Computed values

Task: estimate the r2SCAN+rVV10 result for RuO$_2$(101) (P4$_2$/mnm)/SrNb$_2$O$_6$(101) (P2$_1$/c).
Answer: d$_{min}$ (film–substrate) 1.95 Å and dipole potential step across the interface -0.0689 eV